First-principles data

Within r2SCAN, substitutional P on Al sites at the RuAl(110)/TiN(111) interface (Ti-terminated TiN) (one solute atom per 1.64 nm², matched at 13:21 surface cells, rotated by 11.3°, TiN strained by 1.7% and -1.2%) (remark: not checked against measurements; an idealized interface, with no sites tried inside the TiN; the conductor would break within itself first) is found to have a FS segregation energy on the TiN side of the fracture with respect to substitutional solute in bulk RuAl (negative favors segregation) of 1.08 eV.